DFT results

Ba1 Mo1 O8 V2 (P-3m1, #164) was studied in r²SCAN (remark: doubtful: two programs disagree under PBEsol), where its reflectance at 589 nm equals 14.09 %, its extinction coefficient κ (λ = 589 nm) equals 0.798 and its extinction coefficient κ (λ = 193 nm) equals 0.914.